Crystal & Space group & Case & Method & Remark & Top optical phonon [cm⁻¹] \\
\hline
rhombohedral Ga3AlBP5 & R3m & -2.25% uniaxial deformation along [11-20], cell otherwise fixed & HSE06 & without LO-TO splitting & 733 \\